Crystal	Method	Remark	Result
melt-quenched amorphous Fe68B7P25 (at.%)	DFT-r2SCAN	a learned potential made the glass	density 6.794 g/cm³; average CN 11.4; average nearest-neighbor bond length 2.495 angstrom; formation energy per atom -0.130 eV per atom
glassy SiO2–ZnO (84 mol% SiO2, 16 mol% ZnO)	DFT-r2SCAN	a learned potential made the glass	static relative permittivity 4.52
glassy As5Te90Se5 (at.%)	r²SCAN+rVV10	a learned potential made the glass	density 5.625 g/cm³; modulus of elasticity in tension 18.0 GPa; average CN 2.34; average nearest-neighbor bond length 2.813 angstrom; formation energy per atom 0.121 eV per atom
glassy (La2O3)0.408(HfO2)0.592	r²SCAN+rVV10	a learned potential made the glass	density 7.415 g/cm³; modulus of elasticity in tension 96.2 GPa; average number of nearest neighbors per cation 6.51; average nearest-neighbor bond length 2.339 angstrom; formation energy per atom -3.74 eV per atom
glassy Si0.52Al0.25La0.23O1.51N0.17	DFT-HSE06	a learned potential made the glass	calculated Eg (with band tails) 4.97 eV
glassy (ZnO)0.773(Ga2O3)0.227	r²SCAN+rVV10	a learned potential made the glass	density 5.289 g/cm³; modulus of elasticity in tension 89.6 GPa; average number of nearest neighbors per cation 4.21; average nearest-neighbor bond length 1.940 angstrom; formation energy per atom -1.73 eV per atom
amorphous Al50Si23La15Y12 oxide	DFT-HSE06	a learned potential made the glass	calculated Eg (with band tails) 5.51 eV
glassy (SnO2)0.71(ZrO2)0.15(ZnO)0.14	DFT-r2SCAN	a learned potential made the glass	static relative permittivity 14.9
glassy Ta2O5–La2O3 (88 mol% Ta2O5, 12 mol% La2O3)	r²SCAN+rVV10	a learned potential made the glass	density 7.326 g/cm³; modulus of elasticity in tension 84.3 GPa; average number of nearest neighbors per cation 5.87; average nearest-neighbor bond length 2.052 angstrom; formation energy per atom -3.12 eV per atom
glassy Al0.37La0.33Hf0.3O0.71N0.63	r²SCAN+rVV10	a learned potential made the glass	density 6.412 g/cm³; modulus of elasticity in tension 116 GPa; average number of nearest neighbors per cation 5.24; average nearest-neighbor bond length 2.206 angstrom; formation energy per atom -2.55 eV per atom
glassy (SnO2)0.621(Al2O3)0.179(In2O3)0.124(Ga2O3)0.076	DFT-r2SCAN	a learned potential made the glass	static relative permittivity 12.7
amorphous Hf51Al37Ta12 oxide	r²SCAN with HSE06's shift	a learned potential made the glass	calculated Tauc bandgap Eg 5.10 eV; RI at 633 nm 1.981
amorphous Hf61Sc28Ta11 oxide	r²SCAN+rVV10	a learned potential made the glass	density 7.936 g/cm³; modulus of elasticity in tension 135 GPa; average number of nearest neighbors per cation 6.19; average nearest-neighbor bond length 2.094 angstrom; formation energy per atom -3.66 eV per atom
glassy (ZnO)0.679(Al2O3)0.19(SnO2)0.131	r²SCAN+rVV10	a learned potential made the glass	density 4.855 g/cm³; modulus of elasticity in tension 102 GPa; average number of nearest neighbors per cation 4.40; average nearest-neighbor bond length 1.934 angstrom; formation energy per atom -2.16 eV per atom
glassy (Al2O3)0.505(Ta2O5)0.234(La2O3)0.131(SiO2)0.131	DFT-r2SCAN	a learned potential made the glass	static relative permittivity 11.5
glassy (Ta2O5)0.575(Nb2O5)0.311(WO3)0.113	r²SCAN with HSE06's shift	a learned potential made the glass	calculated Tauc bandgap Eg 4.21 eV; RI at 633 nm 2.095
a-La0.46Hf0.44Ta0.1O1.82	DFT-r2SCAN	a learned potential made the glass	static relative permittivity 22.3
glassy ZrO2–SiO2 (70 mol% ZrO2, 30 mol% SiO2)	r²SCAN with HSE06's shift	a learned potential made the glass	calculated Tauc bandgap Eg 5.31 eV; RI at 633 nm 1.976
glassy Si0.89Al0.11O0.51N0.95	r²SCAN+rVV10	a learned potential made the glass	density 2.934 g/cm³; modulus of elasticity in tension 201 GPa; average number of nearest neighbors per cation 4.02; average nearest-neighbor bond length 1.726 angstrom; formation energy per atom -1.68 eV per atom
glassy Ge49Sb20Se31 (at.%)	r²SCAN with HSE06's shift	a learned potential made the glass	RI at 1550 nm 4.421
amorphous In55Zn26W19 oxide	r²SCAN+rVV10	a learned potential made the glass	density 6.718 g/cm³; modulus of elasticity in tension 92.3 GPa; average number of nearest neighbors per cation 5.28; average nearest-neighbor bond length 2.064 angstrom; formation energy per atom -1.87 eV per atom
glassy S70Sb30	r²SCAN+rVV10	a learned potential made the glass	density 3.612 g/cm³; modulus of elasticity in tension 18.3 GPa; average CN 2.41; formation energy per atom -0.114 eV per atom
glassy Ge34Sb12Se54 (at.%)	r²SCAN with HSE06's shift	a learned potential made the glass	RI at 1550 nm 3.232
amorphous Si78Al22 oxynitride with 21% N	r²SCAN with HSE06's shift	a learned potential made the glass	calculated Tauc bandgap Eg 5.76 eV; RI at 633 nm 1.624
glassy Ge18Se82 (at.%)	r²SCAN with HSE06's shift	a learned potential made the glass; this method failed a lab check: Tauc gap, between like materials	calculated Tauc bandgap Eg 1.71 eV
amorphous Si74Ta26 oxide	DFT-r2SCAN	a learned potential made the glass	calculated Eg (with band tails) 4.24 eV
amorphous Ta52Ga25Pb23 oxide	r²SCAN+rVV10	a learned potential made the glass	density 7.279 g/cm³; modulus of elasticity in tension 61.6 GPa; average number of nearest neighbors per cation 5.35; average nearest-neighbor bond length 2.094 angstrom; formation energy per atom -2.54 eV per atom
glassy SiO0.55N0.97	r²SCAN+rVV10	a learned potential made the glass	density 2.898 g/cm³; modulus of elasticity in tension 199 GPa; average number of nearest neighbors per cation 4.04; average nearest-neighbor bond length 1.711 angstrom; formation energy per atom -1.64 eV per atom
glassy Sb50Te50	r²SCAN+rVV10	a learned potential made the glass	density 5.914 g/cm³; modulus of elasticity in tension 20.7 GPa; average CN 2.69; average nearest-neighbor bond length 2.900 angstrom; formation energy per atom 0.0294 eV per atom
glassy (La2O3)0.425(TiO2)0.507(Y2O3)0.067	DFT-r2SCAN	a learned potential made the glass	static relative permittivity 23.0
glassy Al0.74Hf0.26O1.13N0.34	r²SCAN+rVV10	a learned potential made the glass	density 5.275 g/cm³; modulus of elasticity in tension 177 GPa; average number of nearest neighbors per cation 4.84; average nearest-neighbor bond length 1.924 angstrom; formation energy per atom -2.87 eV per atom
glassy (SnO2)0.743(Ga2O3)0.162(Al2O3)0.036(ZnO)0.06	r²SCAN with HSE06's shift	a learned potential made the glass	RI at 633 nm 2.018